| Formula | Symmetry | Theory | Remark | ΔE<sub>mix</sub> vs. Cc GaAlTe<sub>3</sub> and Cc GaAlSe<sub>3</sub> [meV per atom] |
|---|---|---|---|---|
| Ga2Al2Te5Se | P1 | sX-LDA | doubtful: it includes the strain energy of another functional's geometry | 3.828 |